DFT results

## Y2ZrN3 (space group P-3m1)
r2SCAN meta-GGA results
(ρλ)_c: 30.39 10⁻¹⁶ Ω m²